Calculated properties

Calculations on thermal ALD of Ir on Ir(111) from IrCp(CO)2, then HI, then H2 (doses: 10 Pa for 2 s then 100 Pa for 10 s then 100 Pa for 10 s, with 5 s purges) with a mean-field microkinetic model on rev-vdW-DF2 (worse than guessing on published processes) (remark: this model missed its lab check; the precursor already loosens a ligand as it lands; the model has no sink for the precursor's carbon, so any that stays limits growth; no growth of Ir, with solid C favoured; that may be false, as this functional puts deposition too far uphill) yield a net growth per cycle of iridium at a deposition temperature of 200 °C of 0.0053 atoms/nm².